{"compound": "*RhH(CO)₄ → *Rh(CO)₄ + *H over Rh(111)", "method": "harmonic transition-state theory on optB88-vdW//rev-vdW-DF2", "remark": "the same calculation in rev-vdW-DF2 missed its lab check on barriers; a bond is so stretched that an adsorbate may be little more than its pieces; it probably has a faster way to split", "log10 of the forward rate constant in s⁻¹ (200 °C)": 12.8, "log10 of the forward rate constant in s⁻¹ (300 °C)": 12.9, "log10 of the forward rate constant in s⁻¹ (400 °C)": 12.9}
{"compound": "the reaction NiCp(NO)* → Ni(cyclo[CCHCHCHCH])(NO)* + H* on Ni/Si-terminated NiSi(010) (axes b < a < c)", "method": "harmonic transition-state theory on rev-vdW-DF2", "remark": "this method missed its lab check on barriers", "log10 of the forward rate constant in s⁻¹ (200 °C)": -0.3, "log10 of the forward rate constant in s⁻¹ (300 °C)": 1.9, "log10 of the forward rate constant in s⁻¹ (400 °C)": 3.5, "log10 of the reaction probability per collision from the gas (300 °C)": 0.0}
{"compound": "reaction CH₃N* → CH₃* + N* on Al-terminated D023-ZrAl₃(110)", "method": "harmonic transition-state theory on r²SCAN+rVV10//rev-vdW-DF2", "remark": "the same calculation in rev-vdW-DF2 missed its lab check on barriers", "log10 of the forward rate constant in s⁻¹ (200 °C)": -2.7, "log10 of the forward rate constant in s⁻¹ (300 °C)": 0.3, "log10 of the forward rate constant in s⁻¹ (400 °C)": 2.5, "log10 of the backward rate constant in s⁻¹ (300 °C, per site at unit coverages)": -3.9}
{"compound": "step HCOOH* → HCOO* + H* on TMM-precovered Ru(101̄5) (2.2 TMM/nm²)", "system": "1.35 nm² cell, tmm: trimethylenemethane", "method": "harmonic transition-state theory on r²SCAN+rVV10//rev-vdW-DF2", "remark": "the same calculation in rev-vdW-DF2 missed its lab check on clean surfaces' barriers; the layer rearranges into a lower form than its reference; an adsorbed state may be short-lived; the layer has a lower arrangement that the search missed; the barrier may be too high, as the path starts above the reactants' lowest state; counts from the reactant's rearranged layer; the top may be too high, as its layer is in a higher form than the reactant's; the search may have missed a lower arrangement of the layer", "log10 of the forward rate constant in s⁻¹ (200 °C)": 6.6, "log10 of the forward rate constant in s⁻¹ (300 °C)": 7.9, "log10 of the forward rate constant in s⁻¹ (400 °C)": 8.8}
{"compound": "surface reaction CHCCHCHC_ads → CHCHC_ads + CHC_ads over Ir(100)", "method": "harmonic transition-state theory on optB88-vdW//rev-vdW-DF2", "remark": "the same calculation in rev-vdW-DF2 missed its lab check on barriers", "log10 of the forward rate constant in s⁻¹ (200 °C)": -3.1, "log10 of the forward rate constant in s⁻¹ (300 °C)": -0.2, "log10 of the forward rate constant in s⁻¹ (400 °C)": 1.9, "log10 of the backward rate constant in s⁻¹ (300 °C, per site at unit coverages)": 1.9}
{"compound": "surface reaction cyclo[C(CH₃)(SiH₂)CHCHCHCH]* → (MeCp)* + SiH₂* over Si-terminated HfSi(210), axis setting b < c < a", "method": "harmonic transition-state theory on optB88-vdW//rev-vdW-DF2", "remark": "the same calculation in rev-vdW-DF2 missed its lab check on barriers", "log10 of the forward rate constant in s⁻¹ (200 °C)": 11.3, "log10 of the forward rate constant in s⁻¹ (300 °C)": 11.9, "log10 of the forward rate constant in s⁻¹ (400 °C)": 12.2, "log10 of the backward rate constant in s⁻¹ (300 °C, per site at unit coverages)": 3.2}
{"compound": "AlH(CH₃)Cl(ads) → AlH(CH₃)(ads) + Cl(ads) on RuAl(110) with mixed Al/Ru termination", "method": "harmonic transition-state theory on r²SCAN+rVV10//rev-vdW-DF2", "remark": "the same calculation in rev-vdW-DF2 missed its lab check on barriers; the slab's lower magnetic state isn't used", "log10 of the forward rate constant in s⁻¹ (200 °C)": 11.7, "log10 of the forward rate constant in s⁻¹ (300 °C)": 11.9, "log10 of the forward rate constant in s⁻¹ (400 °C)": 12.0, "log10 of the backward rate constant in s⁻¹ (300 °C, per site at unit coverages)": 10.1, "log10 of the reaction probability per collision from the gas (300 °C)": 0.0}
{"compound": "Si₂H₆* → SiH₃SiH₂* + H* on Mo(110) already carrying 3.6 × 10¹⁴ Br adatoms/cm²", "system": "1.12 nm² cell", "method": "harmonic transition-state theory on rev-vdW-DF2", "remark": "this method missed its lab check on clean surfaces' barriers; an adsorbate has partly split; it may split as it lands; may be too fast, as any rise to the separated fragments isn't counted; a reactant or product has no intact minimum; further bonds break past the saddle", "log10 of the forward rate constant in s⁻¹ (200 °C)": 13.0, "log10 of the forward rate constant in s⁻¹ (300 °C)": 13.1, "log10 of the forward rate constant in s⁻¹ (400 °C)": 13.1}
{"compound": "reaction TiCp2(NH)* → TiCp(NH)* + (Cp)* on N/Ti-terminated TiN(100)", "method": "harmonic transition-state theory on optB88-vdW//rev-vdW-DF2", "remark": "the same calculation in rev-vdW-DF2 missed its lab check on barriers", "log10 of the forward rate constant in s⁻¹ (200 °C)": 10.6, "log10 of the forward rate constant in s⁻¹ (300 °C)": 11.1, "log10 of the forward rate constant in s⁻¹ (400 °C)": 11.5, "log10 of the backward rate constant in s⁻¹ (300 °C, per site at unit coverages)": 11.3}
{"compound": "CH₂NH₂(ads) → CH₂NH(ads) + H(ads) on Ti₅Si₃(0001) with mixed Si/Ti termination", "method": "harmonic transition-state theory on optB88-vdW//rev-vdW-DF2", "remark": "the same calculation in rev-vdW-DF2 missed its lab check on barriers; the program warned about an electronic state", "log10 of the forward rate constant in s⁻¹ (200 °C)": 1.7, "log10 of the forward rate constant in s⁻¹ (300 °C)": 3.8, "log10 of the forward rate constant in s⁻¹ (400 °C)": 5.2, "log10 of the backward rate constant in s⁻¹ (300 °C, per site at unit coverages)": -5.5}
{"compound": "elementary step N₂H₄* + Br* → NH₂NH* + HBr* on Hf/N-terminated HfN(100)", "method": "harmonic transition-state theory on r²SCAN+rVV10//rev-vdW-DF2", "remark": "the same calculation in rev-vdW-DF2 missed its lab check on barriers; freeing the products takes more than this barrier; the path's real top is probably higher; probably too high; only an estimate, as no saddle converged; a reactant or product has no intact minimum", "log10 of the forward rate constant in s⁻¹ (200 °C, per site at unit coverages)": -2.8, "log10 of the forward rate constant in s⁻¹ (300 °C, per site at unit coverages)": 0.2, "log10 of the forward rate constant in s⁻¹ (400 °C, per site at unit coverages)": 2.4}
{"compound": "reaction Al(N(CH3)2)3* → Al(N(CH3)2)2* + N(CH3)2* on Al-terminated θ-CuAl2(001) precovered with 21.9 Cu per nm²", "system": "1.83 nm² cell", "method": "harmonic transition-state theory on RPBE//rev-vdW-DF2", "remark": "the surface itself rearranges; the layer has a lower arrangement that the search missed; the layer rearranges into a lower form than its reference; the layer is metastable; may be too fast, as any rise to the separated fragments isn't counted", "log10 of the forward rate constant in s⁻¹ (200 °C)": 5.1, "log10 of the forward rate constant in s⁻¹ (300 °C)": 6.5, "log10 of the forward rate constant in s⁻¹ (400 °C)": 7.5}